Calculated properties

formula & system & functional & remark & lowest-formation-energy charge state at the VBM of orthorhombic Hf$_{0.5}$Zr$_{0.5}$O$_{2}$ [e] & lowest-energy charge state with the Fermi level at the conduction-band minimum of orthorhombic Hf$_{0.5}$Zr$_{0.5}$O$_{2}$ [e] \\
\hline
O vacancy with added Cl near the interface of orthorhombic Hf$_{0.5}$Zr$_{0.5}$O$_{2}$(100) on amorphous Al$_{2}$O$_{3}$ & 0.0 Å deep in a-Al$_{2}$O$_{3}$, measured from interface 1 & TASK & one site in one model; shallow levels aren't counted & 2 & -2 \\